Simulation summary

Q: What does DFT (PBEsol) give for N2 O1 Ta1 Y1 in Ima2, no. 46?
A: The direction-averaged hole mass m$_h$ (harmonic mean) is 1.585 m_0, the modulus of rigidity (Hill average) is 107.4 GPa, the Young's modulus E in the Hill approximation is 278.0 GPa, the ν$_H$ is 0.294 and the longitudinal sound speed in the polycrystalline material is 6.577 km/s.

Task: estimate the PET-OMat-S (machine-learned potential) result for NiAgIn2 in P-3m1.
Answer: volume 20.8 Å³ per atom

Task: estimate the r2SCAN+rVV10 result for MnPt8 in I4/mmm.
Answer: total magnetic moment per atom 0.59 μ_B/atom

Q: What does LAK give for Ti2Zn2C in R-3m?
A: The N(E) within ~0.2 eV of E$_F$ is 0.361 states/eV per atom.

Q: What does MACE-MPA-0 (machine-learned potential) give for Ba1 Cl1 Lu1 O6 in P312, no. 149?
A: The ΔH$_f$ is -1.32 eV per atom.

Q: What does GAM give for MgZrNi2 in P4/mmm?
A: The wavenumber of the lowest-lying optical phonon at the Brillouin zone centre (negative if imaginary) is 141.9 cm^-1.

Task: estimate the DFT (PBEsol) result for Mg4 S4 Te1 Zn1 in I-4, no. 82.
Answer: Debye temperature from elastic wave velocities 291.0 K

Q: What does r2SCAN+SOC give for F6 Ge1 Li1 Tl1 in P312, no. 149?
A: The ΔH$_f$ is -2.67 eV per atom.

Q: What does DFT (PBEsol) give for Cd1 S3 Se2 Zn4 in R3m, no. 160?
A: The direction-averaged hole mass m$_h$ (harmonic mean) is 0.388 m_0, the modulus of rigidity (Hill average) is 27.24 GPa, the Young's modulus E in the Hill approximation is 72.06 GPa, the C$_{11}$ is 104.2 GPa and the C$_{12}$ is 50.65 GPa.

Q: What does DFT (PBEsol) give for In1 Ir1 S1 in Pmn2$_1$, no. 31?
A: The transverse acoustic velocity v$_T$ in polycrystalline form is 2.614 km/s and the Debye temperature from elastic wave velocities is 330.4 K.

Q: What does optB88-vdW give for Mg2SnGeP4 in I-4 (remark: doubtful: it includes the strain energy of another functional's geometry)?
A: The ΔH$_f$ is -0.33 eV per atom.

Task: estimate the AK13 result for Ge1 P4 Pb1 Zn2 in I-4, no. 82.
Answer: calculated band gap E$_g$ 0.91 eV

Q: What does DFT (r2SCAN) give for Y3Al4Ge2 in P-62m?
A: The unit-cell edge length a is 7.096 Å, the unit cell dimension c is 4.180 Å, the ρ is 4.736 g/cm^3 and the mean nearest-neighbour (NN) spacing is 2.767 Å.

Q: What does rVV10 give for S5 Se1 Ti2 Zr1 in Cm, no. 8 (remark: without LO-TO splitting)?
A: The ω$_{max}$(Γ) is 342 cm^-1.

Q: What does rVV10 give for α-Bi2SeO5 in Aem2 (+1.6% biaxial strain in the (100) plane)?
A: The elastic strain energy is 2.715 meV atom⁻¹ and the average of the two in-plane principal stresses (tension taken as positive) is 1.608 GPa.

Q: What does hybrid DFT (HSE06) give for Ca1 Cu1 Pt1 Si2 in I-4m2, no. 119?
A: The volume is 16.9 Å³ per atom.